Computed values

[r2SCAN+rVV10] Ca5Ge2Sb2 (Cmce, no. 64): nearest-neighbour Ge–Ge distance = 2.46 angstrom, shortest Ca–Sb bond length = 3.13 angstrom
[r2SCAN+U] SrCoPuO5 (C2/c, no. 15): shortest Co–O bond length = 1.94 angstrom, shortest Pu–O bond length = 2.01 angstrom, shortest Sr–O bond length = 2.44 angstrom
[r²SCAN] TiFePtGa (F-43m, no. 216): shortest Fe–Ga bond length = 2.63 angstrom, shortest Ti–Fe bond length = 2.63 angstrom, shortest Ti–Pt bond length = 2.63 angstrom
[r²SCAN] Sc2Pd2Al (C2/c): shortest Pd–Al bond length = 2.54 angstrom, shortest Sc–Pd bond length = 2.74 angstrom
[r²SCAN] La3Co4Si4 (I-43m, no. 217): shortest Co–Si bond length = 2.32 angstrom, shortest La–Si bond length = 2.99 angstrom
[r²SCAN] VWRhPt (Pmmm, no. 47): shortest Rh–Pt bond length = 2.70 angstrom, shortest V–W bond length = 2.70 angstrom
[r2SCAN+U] NaLi2VF6 (R3, no. 146): shortest Li–F bond length = 1.90 angstrom, shortest V–F bond length = 1.95 angstrom, shortest Na–F bond length = 2.20 angstrom
[r2SCAN+rVV10] Co2NbTe3 (P21/m): nearest-neighbour Co–Co distance = 2.51 angstrom, shortest Co–Te bond length = 2.55 angstrom, shortest Co–Nb bond length = 2.63 angstrom